{"formula": "MnPd6Bi", "sg": "P4/mmm", "xc": "r2SCAN", "minimum site-exchange energy of two unlike atoms [eV]": 0.13}